{"formula": "Ta2NbRu3", "sg": "P4/mmm", "xc": "DFT (r2SCAN)", "density of states within about 0.2 eV of the Fermi energy [states/eV per atom]": 0.676, "intraband plasma frequency ωp (isotropic average) [eV]": 4.667, "Drude plasma frequency for light polarized in the basal plane [eV]": 4.888, "intraband plasma frequency ωp (E ∥ c) [eV]": 4.189, "mean ρ0 × λ over crystal directions [10⁻¹⁶ Ω m²]": 10.94, "basal-plane ρλ [10⁻¹⁶ Ω m²]": 10.80}
{"formula": "AlBAs2", "sg": "R3m, No. 160", "case": "ε_biax = +1.6% in the (0001) plane", "xc": "DFT-PBEsol", "volume per atom [Å3/atom]": 18.6}